Simulation summary

Calculations on Ba2IrAgN (barium iridium silver nitride) (space group P4/mmm, #123) with r2SCAN+rVV10 yield an interband imaginary permittivity ε″ at 0.5 eV of 4.7, an interband imaginary permittivity ε″ at 0.75 eV of 0.89, an interband imaginary permittivity ε″ at 1 eV of 6.4, an interband imaginary permittivity ε″ at 1.25 eV of 11, an interband imaginary permittivity ε″ at 1.5 eV of 20 and an interband imaginary permittivity ε″ at 2 eV of 11.
Calculations on La3Pt2Au4 intermetallic (space group C2/m, #12) with r2SCAN yield an interband imaginary permittivity ε″ at 0.5 eV of 64, an interband imaginary permittivity ε″ at 0.75 eV of 39, an interband imaginary permittivity ε″ at 1 eV of 27, an interband imaginary permittivity ε″ at 1.25 eV of 19, an interband imaginary permittivity ε″ at 1.5 eV of 16 and an interband imaginary permittivity ε″ at 2 eV of 9.8.
Calculations on MgPdSn2 intermetallic (space group Cmcm, #63) with r2SCAN yield an interband imaginary permittivity ε″ at 3 eV of 13 and an interband imaginary permittivity ε″ at 5 eV of 6.3.
With r2SCAN, we obtain for MgPd9Ga2 (space group P4/mmm) an interband imaginary permittivity ε″ at 0.5 eV of 83, an interband imaginary permittivity ε″ at 0.75 eV of 56, an interband imaginary permittivity ε″ at 1 eV of 34, an interband imaginary permittivity ε″ at 1.25 eV of 25, an interband imaginary permittivity ε″ at 1.5 eV of 24 and an interband imaginary permittivity ε″ at 2 eV of 27.
Calculations on RhIn4 intermetallic (space group P4/mmm, #123) with r2SCAN yield an interband imaginary permittivity ε″ at 3 eV of 10 and an interband imaginary permittivity ε″ at 5 eV of 5.3.
Calculations on Sc4P2SeS (space group I-4m2, #119) with r2SCAN yield an interband imaginary permittivity ε″ at 3 eV of 7.5 and an interband imaginary permittivity ε″ at 5 eV of 7.9.
Calculations on NaAuSnTe2 (sodium gold tin telluride) (space group P2/c, #13) with r2SCAN+rVV10 yield an interband imaginary permittivity ε″ at 3 eV of 16 and an interband imaginary permittivity ε″ at 5 eV of 6.6.
With r2SCAN, we obtain for CrMnIrGe (space group F-43m) an interband imaginary permittivity ε″ at 0.5 eV of 23, an interband imaginary permittivity ε″ at 0.75 eV of 17, an interband imaginary permittivity ε″ at 1 eV of 16, an interband imaginary permittivity ε″ at 1.25 eV of 17, an interband imaginary permittivity ε″ at 1.5 eV of 17 and an interband imaginary permittivity ε″ at 2 eV of 18.
Calculations on Ca2La6CoRu (space group Fm-3m) with r2SCAN yield an interband imaginary permittivity ε″ at 0.5 eV of 84, an interband imaginary permittivity ε″ at 0.75 eV of 52, an interband imaginary permittivity ε″ at 1 eV of 32, an interband imaginary permittivity ε″ at 1.25 eV of 24, an interband imaginary permittivity ε″ at 1.5 eV of 18 and an interband imaginary permittivity ε″ at 2 eV of 15.
With r2SCAN, we obtain for NbRhIrIn intermetallic (space group I-4m2, #119) an interband imaginary permittivity ε″ at 0.5 eV of 47, an interband imaginary permittivity ε″ at 0.75 eV of 33, an interband imaginary permittivity ε″ at 1 eV of 30, an interband imaginary permittivity ε″ at 1.25 eV of 27, an interband imaginary permittivity ε″ at 1.5 eV of 23 and an interband imaginary permittivity ε″ at 2 eV of 25.
Calculations on Sc2Zn3Ge3 (scandium zinc germanide) (space group Pmmm, #47) with r2SCAN yield an interband imaginary permittivity ε″ at 0.5 eV of 113, an interband imaginary permittivity ε″ at 0.75 eV of 63, an interband imaginary permittivity ε″ at 1 eV of 41, an interband imaginary permittivity ε″ at 1.25 eV of 33, an interband imaginary permittivity ε″ at 1.5 eV of 27 and an interband imaginary permittivity ε″ at 2 eV of 29.
With r2SCAN+rVV10, we obtain for TiTeSe (space group C2/m, #12) an interband imaginary permittivity ε″ at 3 eV of 9.1 and an interband imaginary permittivity ε″ at 5 eV of 5.7.
With r2SCAN, we obtain for WCrRuPt intermetallic (space group Pmmm, #47) an interband imaginary permittivity ε″ at 3 eV of 27 and an interband imaginary permittivity ε″ at 5 eV of 10.
Calculations on YbMgSn intermetallic (space group P-62m, #189) with r2SCAN yield an interband imaginary permittivity ε″ at 0.5 eV of 34, an interband imaginary permittivity ε″ at 0.75 eV of 24, an interband imaginary permittivity ε″ at 1 eV of 17, an interband imaginary permittivity ε″ at 1.25 eV of 10, an interband imaginary permittivity ε″ at 1.5 eV of 11 and an interband imaginary permittivity ε″ at 2 eV of 33.
Calculations on Y2CuAuAl6 intermetallic (space group P4mm, #99) with r2SCAN yield an interband imaginary permittivity ε″ at 0.5 eV of 30, an interband imaginary permittivity ε″ at 0.75 eV of 49, an interband imaginary permittivity ε″ at 1 eV of 29, an interband imaginary permittivity ε″ at 1.25 eV of 32, an interband imaginary permittivity ε″ at 1.5 eV of 32 and an interband imaginary permittivity ε″ at 2 eV of 27.
Calculations on Ba2PtAu6Zn intermetallic (space group C2/m, #12) with r2SCAN yield an interband imaginary permittivity ε″ at 0.5 eV of 48, an interband imaginary permittivity ε″ at 0.75 eV of 34, an interband imaginary permittivity ε″ at 1 eV of 26, an interband imaginary permittivity ε″ at 1.25 eV of 19, an interband imaginary permittivity ε″ at 1.5 eV of 15 and an interband imaginary permittivity ε″ at 2 eV of 13.
With r2SCAN, we obtain for CaYPdZn (space group Amm2) an interband imaginary permittivity ε″ at 0.5 eV of 67, an interband imaginary permittivity ε″ at 0.75 eV of 73, an interband imaginary permittivity ε″ at 1 eV of 52, an interband imaginary permittivity ε″ at 1.25 eV of 29, an interband imaginary permittivity ε″ at 1.5 eV of 20 and an interband imaginary permittivity ε″ at 2 eV of 10.
Calculations on LaZnSi (lanthanum zinc silicide) (space group Pmmm, #47) with r2SCAN yield an interband imaginary permittivity ε″ at 3 eV of 14 and an interband imaginary permittivity ε″ at 5 eV of 8.1.
With r2SCAN+U, we obtain for Ba2NiOsO6 (barium nickel osmium oxide) (space group P-3m1, #164) an interband imaginary permittivity ε″ at 3 eV of 6.3 and an interband imaginary permittivity ε″ at 5 eV of 1.4.
Calculations on Ta (space group P63/mmc) with r2SCAN yield an interband imaginary permittivity ε″ at 3 eV of 21 and an interband imaginary permittivity ε″ at 5 eV of 12.
Calculations on Ta6NbRu2 (space group C2/m) with r2SCAN yield an interband imaginary permittivity ε″ at 3 eV of 18 and an interband imaginary permittivity ε″ at 5 eV of 14.
Calculations on Y4PtZn3 (space group P4/mmm) with r2SCAN yield an interband imaginary permittivity ε″ at 3 eV of 11 and an interband imaginary permittivity ε″ at 5 eV of 6.9.
With r2SCAN, we obtain for Mg2Sn5 intermetallic (space group Pmmn, #59) an interband imaginary permittivity ε″ at 3 eV of 12 and an interband imaginary permittivity ε″ at 5 eV of 2.6.
With r2SCAN, we obtain for TaRuZn intermetallic (space group Cmcm, #63) an interband imaginary permittivity ε″ at 0.5 eV of 16, an interband imaginary permittivity ε″ at 0.75 eV of 29, an interband imaginary permittivity ε″ at 1 eV of 23, an interband imaginary permittivity ε″ at 1.25 eV of 17, an interband imaginary permittivity ε″ at 1.5 eV of 19 and an interband imaginary permittivity ε″ at 2 eV of 17.
Calculations on Ti4TaB6 (titanium tantalum boride) (space group Cmmm, #65) with r2SCAN yield an interband imaginary permittivity ε″ at 0.5 eV of 43, an interband imaginary permittivity ε″ at 0.75 eV of 30, an interband imaginary permittivity ε″ at 1 eV of 26, an interband imaginary permittivity ε″ at 1.25 eV of 23, an interband imaginary permittivity ε″ at 1.5 eV of 23 and an interband imaginary permittivity ε″ at 2 eV of 20.
Calculations on SrPd3Zn9 intermetallic (space group C2/m, #12) with r2SCAN yield an interband imaginary permittivity ε″ at 0.5 eV of 160, an interband imaginary permittivity ε″ at 0.75 eV of 83, an interband imaginary permittivity ε″ at 1 eV of 46, an interband imaginary permittivity ε″ at 1.25 eV of 28, an interband imaginary permittivity ε″ at 1.5 eV of 18 and an interband imaginary permittivity ε″ at 2 eV of 11.
With r2SCAN, we obtain for ScRhSn4 intermetallic (space group I4/mcm, #140) an interband imaginary permittivity ε″ at 0.5 eV of 92, an interband imaginary permittivity ε″ at 0.75 eV of 70, an interband imaginary permittivity ε″ at 1 eV of 38, an interband imaginary permittivity ε″ at 1.25 eV of 27, an interband imaginary permittivity ε″ at 1.5 eV of 21 and an interband imaginary permittivity ε″ at 2 eV of 24.
With r2SCAN, we obtain for HfAuAl2 intermetallic (space group P4/mmm, #123) an interband imaginary permittivity ε″ at 3 eV of 16 and an interband imaginary permittivity ε″ at 5 eV of 11.
With r2SCAN, we obtain for La2Zn4GaGe3 (space group P-4m2) an interband imaginary permittivity ε″ at 3 eV of 19 and an interband imaginary permittivity ε″ at 5 eV of 7.4.
Calculations on YCoSiN (space group P4/nmm, #129) with r2SCAN yield an interband imaginary permittivity ε″ at 0.5 eV of 1.2, an interband imaginary permittivity ε″ at 0.75 eV of 4.9, an interband imaginary permittivity ε″ at 1 eV of 7.4, an interband imaginary permittivity ε″ at 1.25 eV of 6.8, an interband imaginary permittivity ε″ at 1.5 eV of 8.2 and an interband imaginary permittivity ε″ at 2 eV of 6.4.
Calculations on Ni7Ir3Si4 (nickel iridium silicide) (space group C2/m, #12) with r2SCAN yield an interband imaginary permittivity ε″ at 3 eV of 12 and an interband imaginary permittivity ε″ at 5 eV of 7.5.
With r2SCAN, we obtain for MgAg4In (space group C2/m) an interband imaginary permittivity ε″ at 3 eV of 7.0 and an interband imaginary permittivity ε″ at 5 eV of 2.9.